Calculated properties

PBEsol run on AgAl5 (space group P4/mmm) finished: near-Fermi-level density of states (DOS, window half-width ≈ 0.4 eV) = 0.370 states/eV per atom
PBEsol run on MnPt2Cu6(100) (space group #12), 21.0 Å thick (remark: not the ground state) finished: near-Fermi-level density of states (DOS, window half-width ≈ 0.2 eV) = 0.422 states/eV per atom, electron spin polarization in an energy window around EF = -5.37 %, largest local magnetic moment (spin contribution) = 3.485 Bohr magnetons
PBEsol run on melilite-type Sr2CuSi2O7, La-on-Sr substitution, substituted fraction x = 1/8 finished: total spin magnetic moment of the cell = 3 Bohr magnetons, largest local magnetic moment (spin contribution) = 0.531 Bohr magnetons
PBEsol run on YScIrZn(110) (space group #216), 7.1 Å thick finished: near-Fermi-level density of states (DOS, window half-width ≈ 0.2 eV) = 0.760 states/eV per atom